DFT results

We ran r2SCAN on Sn₂Co₂Y₂C (C2/m) and found that its stiffness matrix element C11 is 144 GPa, its stiffness matrix element C12 is 92.8 GPa, its stiffness matrix element C13 is 69.4 GPa, its stiffness matrix element C22 is 195 GPa, its stiffness matrix element C23 is 75.6 GPa and its stiffness matrix element C33 is 147 GPa.